reaction of HF with HfF3(NH2) in water to give NH3 and HfF4, undissociated species, c = 1 mol/L, pure H2O as implicit solvent only | ωB97M-V/C-PCM//B3LYP-D4 (remark: checked against only a few measurements) | ΔG_rxn at 25 °C -102.1 kJ mol⁻¹
reaction of SiHF2(SiH3) with NH2OH in water to give SiHF2(ONH2) and SiH4, undissociated species, c = 1 mol/L, pure H2O as implicit solvent only | ωB97M-V/SMD//B3LYP-D4 (remark: checked against only a few measurements) | ΔG_rxn at 25 °C -117.1 kJ mol⁻¹ | ΔE_elec of reaction -114.5 kJ mol⁻¹
the aqueous reaction H2O + Si(OH)3(Si(GeH3)2(SiH3)) → Si(OH)4 + SiH(GeH3)2(SiH3), undissociated molecules at 1 mol/L in pure water, no explicit solvent | ωB97M-V/C-PCM//B3LYP-D4 (remark: checked against only a few measurements) | ΔG_rxn at 25 °C -118.8 kJ mol⁻¹
the aqueous reaction HOCl + SiH3(GeH3) → HCl + GeH2(OH)(SiH3), undissociated molecules at 1 mol/L in pure water, no explicit solvent | ωB97M-V/C-PCM//B3LYP-D4 (remark: checked against only a few measurements) | ΔG_rxn at 25 °C -262.6 kJ mol⁻¹
the aqueous reaction HOCl + Ge(SiH3)4 → HCl + Ge(SiH3)3(OSiH3), undissociated molecules at 1 mol/L in pure water, no explicit solvent | PBE0-D3(BJ)/SMD//B3LYP-D4 (remark: checked against only a few measurements) | ΔG_rxn at 25 °C -294.5 kJ mol⁻¹
reaction of CH3C(O)OOH with GeF2(OH)(SiH3) in water to give CH3COOH and GeF2(OH)(OSiH3), undissociated species, c = 1 mol/L, pure H2O as implicit solvent only | ωB97M-V/C-PCM//B3LYP-D4 (remark: checked against only a few measurements) | ΔG_rxn at 25 °C -418.5 kJ mol⁻¹
the aqueous reaction H3PO4 + Si(OH)2(CF3)(OSiH3) → Si(OH)2(CF3)(OP(O)(OH)2) + SiH3(OH), undissociated molecules at 1 mol/L in pure water, no explicit solvent | PBE0-D3(BJ)/SMD//B3LYP-D4 (remark: checked against only a few measurements) | ΔG_rxn at 25 °C 19.1 kJ mol⁻¹
reaction of S(O)2(OH)(OOH) with GeH2(SiH3)2 in water to give H2SO4 and GeH(OH)(SiH3)2, undissociated species, c = 1 mol/L, pure H2O as implicit solvent only | DLPNO-CCSD(T)/CBS//B3LYP-D4 plus ωB97M-V/SMD solvation (remark: checked against only a few measurements) | ΔG_rxn at 25 °C -374.6 kJ mol⁻¹
the aqueous reaction H2O + Ti(OH)(OSiH3)3 → SiH3(OH) + Ti(OH)2(OSiH3)2, undissociated molecules at 1 mol/L in pure water, no explicit solvent | r2SCAN-D4/SMD//B3LYP-D4 (remark: checked against only a few measurements) | ΔG_rxn at 25 °C 12.2 kJ mol⁻¹
reaction of CH3C(O)OOH with GeH(GeH3)(SiH3)2 in water to give CH3COOH and Ge(OH)(GeH3)(SiH3)2, undissociated species, c = 1 mol/L, pure H2O as implicit solvent only | LC-ωPBE-D3(BJ)/SMD//B3LYP-D4 (remark: checked against only a few measurements) | ΔG_rxn at 25 °C -348.1 kJ mol⁻¹
the aqueous reaction HOCl + H16O2Si10 (SMILES O[Si]1(O)[SiH]2[SiH2][SiH]3[SiH2][SiH]([SiH2]2)[SiH2][SiH]1[SiH2]3) → HCl + H16O3Si10 (SMILES O[Si]1(O)O[SiH]2[SiH2][SiH]3[SiH2][SiH]([SiH2]2)[SiH2][SiH]1[SiH2]3), undissociated molecules at 1 mol/L in pure water, no explicit solvent | ωB97M-V/SMD//B3LYP-D4 (remark: checked against only a few measurements) | ΔG_rxn at 25 °C -430.3 kJ mol⁻¹ | ΔE_elec of reaction -435.9 kJ mol⁻¹
aqueous reaction CH3C(O)OOH + H16GeOSi9 (SMILES O[Si]12[SiH2][SiH]3[SiH2][SiH]([SiH2][SiH]([SiH2]3)[GeH2]1)[SiH2]2) → CH3COOH + H16GeO2Si9 (SMILES O[Si]12[O][GeH2][SiH]3[SiH2][SiH]([SiH2][SiH]([SiH2]3)[SiH2]1)[SiH2]2), undissociated species, c = 1 mol/L, pure H2O as implicit solvent only | PBE0-D3(BJ)/SMD//B3LYP-D4 (remark: checked against only a few measurements) | ΔG_rxn at 25 °C -404.5 kJ mol⁻¹
reaction of HOCl with SiH(OH)(SiH3)2 in water to give HCl and Si(OH)2(SiH3)2, undissociated species, c = 1 mol/L, pure H2O as implicit solvent only | r2SCAN-D4/SMD//B3LYP-D4 (remark: checked against only a few measurements) | ΔG_rxn at 25 °C -344.3 kJ mol⁻¹
aqueous reaction H4F2N2Si2 (SMILES F[Si]1(F)N[SiH2]N1) + H3PO4 → SiF2(NHSiH2NH2)(OP(O)(OH)2), undissociated species, c = 1 mol/L, pure H2O as implicit solvent only | DLPNO-CCSD(T)/CBS//B3LYP-D4 plus ωB97M-V/SMD solvation (remark: checked against only a few measurements) | ΔG_rxn at 25 °C -113.4 kJ mol⁻¹
transformation of Hf(OH)3(OHfF2(OH)) into HfF2Cl(OH) and Hf(OH)4 by reaction with HCl under aqueous conditions, undissociated species, c = 1 mol/L, pure H2O as implicit solvent only | DLPNO-CCSD(T)/CBS//B3LYP-D4 plus ωB97M-V/SMD solvation (remark: checked against only a few measurements) | ΔG_rxn at 25 °C -9.5 kJ mol⁻¹
the aqueous reaction NH2OH + SiH2(OH)(SbH2) → SiH2(OH)(ONH2) + SbH3, undissociated molecules at 1 mol/L in pure water, no explicit solvent | r2SCAN-D4/SMD//B3LYP-D4 (remark: checked against only a few measurements) | ΔG_rxn at 25 °C -70.4 kJ mol⁻¹
the aqueous reaction HF + Hf(OH)(OSiH3)3 → SiH3(OH) + HfF(OH)(OSiH3)2, undissociated molecules at 1 mol/L in pure water, no explicit solvent | PBE0-D3(BJ)/SMD//B3LYP-D4 (remark: checked against only a few measurements; the continuum hydrates HF too weakly) | ΔG_rxn at 25 °C -33.9 kJ mol⁻¹
reaction of HOCl with Ge(GeH3)4 in water to give HCl and Ge(GeH3)3(OGeH3), undissociated species, c = 1 mol/L, pure H2O as implicit solvent only | ωB97M-V/SMD//B3LYP-D4 (remark: checked against only a few measurements) | ΔG_rxn at 25 °C -244.1 kJ mol⁻¹ | ΔE_elec of reaction -245.5 kJ mol⁻¹
reaction of SiHF(SiH3)2 with NH2OH in water to give SiF(ONH2)(SiH3)2 and H2, undissociated species, c = 1 mol/L, pure H2O as implicit solvent only | r2SCAN-D4/SMD//B3LYP-D4 (remark: checked against only a few measurements) | ΔG_rxn at 25 °C -70.6 kJ mol⁻¹
reaction of HOCl with SiH(OH)(SiH3)2 in water to give HCl and SiH(OH)(SiH3)(OSiH3), undissociated species, c = 1 mol/L, pure H2O as implicit solvent only | ωB97M-V/C-PCM//B3LYP-D4 (remark: checked against only a few measurements) | ΔG_rxn at 25 °C -447.4 kJ mol⁻¹
reaction of CH3C(O)OOH with GeF(OH)2(GeH3) in water to give CH3COOH and GeF(OH)2(OGeH3), undissociated species, c = 1 mol/L, pure H2O as implicit solvent only | r2SCAN-D4/SMD//B3LYP-D4 (remark: checked against only a few measurements) | ΔG_rxn at 25 °C -342.0 kJ mol⁻¹
reaction of SiF3(SiF3) with H2O in water to give SiHF3 and SiF3(OH), undissociated species, c = 1 mol/L, pure H2O as implicit solvent only | LC-ωPBE-D3(BJ)/SMD//B3LYP-D4 (remark: checked against only a few measurements) | ΔG_rxn at 25 °C -141.4 kJ mol⁻¹
reaction of SiF3(AsH2) with H2O in water to give SiF3(OH) and AsH3, undissociated species, c = 1 mol/L, pure H2O as implicit solvent only | DLPNO-CCSD(T)/CBS//B3LYP-D4 plus ωB97M-V/SMD solvation (remark: checked against only a few measurements) | ΔG_rxn at 25 °C -82.5 kJ mol⁻¹
reaction of H2O with AlCl2(PH2)(H2O) in water to give PH3 and AlCl2(OH)(H2O), undissociated species, c = 1 mol/L, pure H2O as implicit solvent only | LC-ωPBE-D3(BJ)/SMD//B3LYP-D4 (remark: checked against only a few measurements) | ΔG_rxn at 25 °C -81.8 kJ mol⁻¹